Simulation summary

Within r2SCAN molecular dynamics, one impact of a neutral 25 eV Ar atom on α-cristobalite SiO₂(101) with 4.9 single silanols per nm², after adding 4.9 HCl per nm² (0° incidence, line of flight 1.69 Å from H located 0.7 Å above the top and 1.79 Å from O located at the top, surface temperature 0 K, depths relative to the host's highest atom, below positive) (remark: one trajectory, not a mean) is found to have an E_k(projectile) at t = 36.9 fs of 22.35 eV, an E_k(projectile) at t = 43.1 fs of 20.59 eV, an E_k(projectile) at t = 66.5 fs of 3.44 eV, an E_k(projectile) at t = 147.5 fs of 2.92 eV, an E_k(projectile) at t = 210.5 fs of 3.09 eV and an E_k(projectile) at t = 277.7 fs of 2.83 eV.
A Ga atom (bonded to 4 O; 2.71 Å from the defect) at an O vacancy holding one H (charge -1; as H on metal; the missing O was bonded to 3 In and 1 Ga; nearest metals In at 1.6 Å, Ga at 1.7 Å, In at 2.4 Å, In at 2.4 Å and Ga at 3.6 Å) in amorphous In-Ga oxide (In:Ga = 1:1) was studied in HSE06 on r2SCAN geometries (remark: such values missed their lab check; a learned potential made the glass; metals trap two of the electrons, and in HSE06 such forms are almost never as stable as charge +1), where its quadrupole interaction constant C_Q of the ⁷¹Ga nucleus equals 17.0 MHz.